With r2SCAN, we obtain for V solute at the Σ5(210)[001] STGB in fcc Cu (solute coverage of one atom per 0.86 nm²) (remark: not checked against measurements) a surface segregation energy from a substitutional site in bulk Cu, solute left at its as-cleaved site (negative if bound) of 0.10 eV.
With r²SCAN+rVV10, we obtain for Pt impurity at the coincidence-matched Cu(111)/bilayer-graphene heterointerface (1 solute atom/0.66 nm², supercell matching 12:13 surface cells, rotation θ = 16.1°, ε(graphene) = -1.5%, -1.5%) (remark: not checked against measurements; an idealized interface, with no sites tried inside the graphene) a solute free-surface segregation energy, Cu fracture surface vs bulk Cu substitutional site (negative if favourable) of -0.13 eV.
With r2SCAN, we obtain for Nb at the coincidence interface of Cu(111) with N-terminated WC-type TaN(0001) (one solute atom per 0.66 nm², matched at 4:3 surface cells, rotated by 30°, TaN strained by -0.6% and -0.6%) (remark: not checked against measurements; an idealized interface, with no sites tried inside the TaN; may depend strongly on the coverage; the two sides sheared, so it depends on the coverage; the fracture surfaces are metastable) a solute free-surface segregation energy, Cu fracture surface vs bulk Cu substitutional site (negative if favourable) of -0.04 eV.
Calculations on Zn-segregated Cu(111)/3C-SiC(-1-1-1) coincidence interface, C-terminated (1 solute per 0.72 nm², 13:9 surface unit cell match, twist angle 13.9°, SiC strain -1.4% and -1.4%) with r2SCAN (remark: not checked against measurements; an idealized interface, with no sites tried inside the SiC) yield a solute free-surface segregation energy, Cu fracture surface vs bulk Cu substitutional site (negative if favourable) of -0.24 eV.
Calculations on Ti at the Cu(111)/h-BN interface (coherent, 2 BN layers) (1 solute per 0.66 nm², 1:1 surface unit cell match, twist angle 0°, BN strain 0.7% and 0.7%) with r²SCAN+rVV10 (remark: not checked against measurements; an idealized interface, with no sites tried inside the BN) yield a solute free-surface segregation energy, Cu fracture surface vs bulk Cu substitutional site (negative if favourable) of -0.02 eV.
Calculations on Sc at the Cu(111)/bcc Ta(110) coincidence interface (areal solute density 1/0.78 nm⁻², commensurate 14:10 surface cells, θ = 10.2°, ε(Ta) = 3.1%, -2.7%) with r2SCAN (remark: not checked against measurements; an idealized interface, with no sites tried inside the Ta; the conductor would break within itself first) yield a solute free-surface segregation energy, Cu fracture surface vs bulk Cu substitutional site (negative if favourable) of -0.51 eV.